{"compound": "N-precovered Ru(0001) (5.9 N per nm²) with adsorbed CHC", "system": "in-plane cell area 1.02 nm²", "method": "rev-vdW-DF2", "remark": "this method missed its lab check on clean surfaces", "formation energy relative to CH4(g) and H2(g) [eV]": 2.69, "coverage-induced change in adsorption energy from the clean surface (positive if weaker) [eV]": 0.86}